Calculations on monoclinic KLaRu₂O₆ in C2/m, #12 with PBEsol yield a formation energy of -1.54 eV per atom. With r²SCAN, we obtain for tetragonal Fe₃TlCd₂ in P4/mmm, #123 a formation energy of 0.46 eV per atom. Calculations on rhombohedral ordered ZnSe₀.₈Te₀.₂ in R3m, #160 with BEEF-vdW (remark: doubtful: it includes the strain energy of another functional's geometry) yield a formation energy of -0.64 eV per atom. Calculations on orthorhombic Pb₂Sn₄CdHgTe₈ in Fmmm, #69 with r²SCAN yield a formation energy of -0.31 eV per atom.